1. cobalt tungsten chloride (CoW₂Cl₁₀) [Cc, no. 9]: r²SCAN+U+rVV10 mean Co spin magnetic moment including the spin polarization it induces 3 μ_B